Calculated properties

Calculations on gaseous Hnacnac⁺ (doublet, cation of: N,N'-dimethyl-2,4-pentanediimine (enamine)) with ωB97X-D3(BJ) yield a Hirshfeld charge q of the N atom without N–H bonds of -0.11 e, a lowest spin population on any one CH$_3$ group from Hirshfeld analysis of -0.02, a highest Hirshfeld spin population on one CH$_3$ group of 0.06, a lowest Hirshfeld spin population on one C atom that bears no H of -0.06, a highest Hirshfeld spin population on one C atom that bears no H of 0.03 and a Hirshfeld ρ$_s$(NH group) of 0.20.